Q: What does PBEsol+DMFT give for weberite-type CrNiNa2F7 (remark: not the ground state)?
A: The max. long-lived d moment (PM state) is 2.937 Bohr magnetons and the largest equal-time local magnetic moment of any d shell is 3.019 Bohr magnetons.

Task: estimate the PBEsol+DMFT result for a (010)-oriented Al4TaTi surface (Cmcm, orthorhombic) (slab thickness = 6.1 Å).
Answer: max. long-lived d moment (PM state) 0.270 Bohr magnetons, largest equal-time local magnetic moment of any d shell 1.690 Bohr magnetons and quasiparticle mass enhancement 1.133